According to r²SCAN, hexagonal YCo₆Si₄ (#187) has an Y 4d orbital occupancy per atom of 2.4, a band center ε_4d − E_F of occupied Y states of -3.07 eV, a Co 3d orbital occupancy per atom of 8.0, a band center ε_3d − E_F of occupied Co states of -1.97 eV, a Si 3p orbital occupancy per atom of 3.0 and a band center ε_3p − E_F of occupied Si states of -4.26 eV.

At the r²SCAN level, MgRhSn3 (C2/m) shows a Rh 4d orbital occupancy per atom of 8.6, a band center ε_4d − E_F of occupied Rh states of -2.64 eV, a Sn 5s orbital occupancy per atom of 1.5, a band center ε_5s − E_F of occupied Sn states of -7.12 eV, a Sn 5p orbital occupancy per atom of 2.7 and a band center ε_5p − E_F of occupied Sn states of -3.08 eV.

At the r2SCAN+rVV10 level, orthorhombic Rb₂PdI₃F (#38) shows a F 2p orbital occupancy per atom of 5.7 and a DOS-weighted average of E − E_VBM over occupied F 2p states of -3.95 eV.

At the r²SCAN level, tetragonal CaLa₄Mg₅ (#123) shows a La 5d orbital occupancy per atom of 2.8, a band center ε_5d − E_F of occupied La states of -1.09 eV, a La 4f orbital occupancy per atom of 0.1 and a band center ε_4f − E_F of occupied La states of -0.61 eV.

According to r²SCAN, tetragonal Sr₂CaAu₄Al₃ (#115) has an Au 5d orbital occupancy per atom of 9.7, a band center ε_5d − E_F of occupied Au states of -5.15 eV, an Al 3p orbital occupancy per atom of 2.7 and a band center ε_3p − E_F of occupied Al states of -2.65 eV.

According to r2SCAN+U, tetragonal Ti₁₅NbO₃₂ (#115) has a Ti 3d orbital occupancy per atom of 1.9, a band center ε_3d − E_F of occupied Ti states of -6.29 eV, a Nb 4d orbital occupancy per atom of 2.5, a band center ε_4d − E_F of occupied Nb states of -7.15 eV, an O 2p orbital occupancy per atom of 4.9 and a band center ε_2p − E_F of occupied O states of -5.50 eV.

At the r²SCAN level, orthorhombic BaMgIn (#62) shows a Ba 5p orbital occupancy per atom of 6.0, a band center ε_5p − E_F of occupied Ba states of -13.91 eV, an In 5s orbital occupancy per atom of 1.7, a band center ε_5s − E_F of occupied In states of -5.16 eV, an In 5p orbital occupancy per atom of 3.5 and a band center ε_5p − E_F of occupied In states of -1.11 eV.

According to r²SCAN, Ca2Cu3AgAl4 (P-4m2) has a Cu 3d orbital occupancy per atom of 9.7, a band center ε_3d − E_F of occupied Cu states of -3.42 eV, an Ag 4d orbital occupancy per atom of 9.7, a band center ε_4d − E_F of occupied Ag states of -5.74 eV, an Al 3p orbital occupancy per atom of 2.7 and a band center ε_3p − E_F of occupied Al states of -2.57 eV.

At the r²SCAN level, paramelaconite (Cu₄O₃) shows a Cu 3d orbital occupancy per atom of 9.4, a DOS-weighted average of E − E_VBM over occupied Cu 3d states of -2.40 eV, an O 2p orbital occupancy per atom of 5.2 and a DOS-weighted average of E − E_VBM over occupied O 2p states of -5.01 eV.

According to r²SCAN, orthorhombic Bi₃GaO₆ (#36) has a Bi 6s orbital occupancy per atom of 1.8, a DOS-weighted average of E − E_VBM over occupied Bi 6s states of -8.11 eV, a Bi 6p orbital occupancy per atom of 1.3, a DOS-weighted average of E − E_VBM over occupied Bi 6p states of -3.56 eV, a Ga 4s orbital occupancy per atom of 0.5 and a DOS-weighted average of E − E_VBM over occupied Ga 4s states of -5.48 eV.

According to r²SCAN, cubic NbRhIrZn (#216) has a Zn 3d orbital occupancy per atom of 10 and a band center ε_3d − E_F of occupied Zn states of -7.71 eV.

According to r2SCAN+U, Mn3(P2O7)2 (P1) has a Mn 3d orbital occupancy per atom of 5.0, a DOS-weighted average of E − E_VBM over occupied Mn 3d states of -3.64 eV, a P 3p orbital occupancy per atom of 1.1, a DOS-weighted average of E − E_VBM over occupied P 3p states of -6.57 eV, an O 2p orbital occupancy per atom of 5.0 and a DOS-weighted average of E − E_VBM over occupied O 2p states of -4.25 eV.

According to r2SCAN+rVV10, monoclinic CsTlSiTe₂S (#12) has a Cs 5p orbital occupancy per atom of 6.0, a DOS-weighted average of E − E_VBM over occupied Cs 5p states of -8.25 eV, a Tl 6s orbital occupancy per atom of 1.9, a DOS-weighted average of E − E_VBM over occupied Tl 6s states of -4.38 eV, a Tl 6p orbital occupancy per atom of 1.1 and a Si 3p orbital occupancy per atom of 2.3.

At the r²SCAN level, tetragonal Pd₁₅PtZn₄ (#123) shows a Pd 4d orbital occupancy per atom of 9.4, a band center ε_4d − E_F of occupied Pd states of -2.62 eV, a Pt 5d orbital occupancy per atom of 9.0, a band center ε_5d − E_F of occupied Pt states of -2.74 eV, a Zn 3d orbital occupancy per atom of 10 and a band center ε_3d − E_F of occupied Zn states of -6.98 eV.

At the r2SCAN+U level, monoclinic Rb₂LiVCl₆ (#12) shows a Rb 4p orbital occupancy per atom of 6.0, a DOS-weighted average of E − E_VBM over occupied Rb 4p states of -9.44 eV, a V 3d orbital occupancy per atom of 3.4, a DOS-weighted average of E − E_VBM over occupied V 3d states of -1.94 eV, a Cl 3p orbital occupancy per atom of 5.6 and a DOS-weighted average of E − E_VBM over occupied Cl 3p states of -2.26 eV.

According to r²SCAN, orthorhombic Ca₂CdP₂ (#36) has a Cd 4d orbital occupancy per atom of 10, a DOS-weighted average of E − E_VBM over occupied Cd 4d states of -8.68 eV, a P 3p orbital occupancy per atom of 4.9 and a DOS-weighted average of E − E_VBM over occupied P 3p states of -1.79 eV.

According to r2SCAN+U, monoclinic RbV₂WO₈ (#12) has a Rb 4p orbital occupancy per atom of 6.0, a band center ε_4p − E_F of occupied Rb states of -10.67 eV, a V 3d orbital occupancy per atom of 2.9, a band center ε_3d − E_F of occupied V states of -5.35 eV, a W 5d orbital occupancy per atom of 3.1 and a band center ε_5d − E_F of occupied W states of -6.23 eV.

At the r2SCAN+rVV10 level, triclinic C₁₀H₁₀OS (#2) shows a S 3p orbital occupancy per atom of 4.0 and a DOS-weighted average of E − E_VBM over occupied S 3p states of -2.01 eV.

According to r²SCAN, orthorhombic La₃Cu₂Au₃ (#63) has an Au 5d orbital occupancy per atom of 9.6 and a band center ε_5d − E_F of occupied Au states of -5.04 eV.

At the r²SCAN level, TiWMoMn (F-43m) shows a Ti 3d orbital occupancy per atom of 2.9, a band center ε_3d − E_F of occupied Ti states of -1.80 eV, a W 5d orbital occupancy per atom of 4.9, a band center ε_5d − E_F of occupied W states of -2.64 eV, a Mo 4d orbital occupancy per atom of 5.5 and a band center ε_4d − E_F of occupied Mo states of -2.33 eV.

According to r2SCAN+rVV10, monoclinic FrMgSbTe₃ (#11) has a Sb 5s orbital occupancy per atom of 1.9, a DOS-weighted average of E − E_VBM over occupied Sb 5s states of -8.29 eV, a Sb 5p orbital occupancy per atom of 2.7, a Te 5s orbital occupancy per atom of 1.9, a DOS-weighted average of E − E_VBM over occupied Te 5s states of -10.43 eV and a Te 5p orbital occupancy per atom of 4.8.

According to r²SCAN, tetragonal LaCoSiN (#129) has a La 5d orbital occupancy per atom of 1.7, a band center ε_5d − E_F of occupied La states of -3.18 eV, a La 4f orbital occupancy per atom of 0.2, a band center ε_4f − E_F of occupied La states of -2.43 eV, a Co 3d orbital occupancy per atom of 8.0 and a band center ε_3d − E_F of occupied Co states of -1.88 eV.

According to r²SCAN, tetragonal BaAg₂SnGe (#107) has a Ba 5p orbital occupancy per atom of 6.0, a band center ε_5p − E_F of occupied Ba states of -13.50 eV, an Ag 4d orbital occupancy per atom of 9.8, a band center ε_4d − E_F of occupied Ag states of -4.88 eV, a Sn 5s orbital occupancy per atom of 1.6 and a band center ε_5s − E_F of occupied Sn states of -7.29 eV.

At the r²SCAN level, monoclinic LaPd₃As₂ (#12) shows a La 5d orbital occupancy per atom of 2.1, a band center ε_5d − E_F of occupied La states of -2.94 eV, a La 4f orbital occupancy per atom of 0.2, a band center ε_4f − E_F of occupied La states of -2.04 eV, a Pd 4d orbital occupancy per atom of 9.2 and a band center ε_4d − E_F of occupied Pd states of -3.29 eV.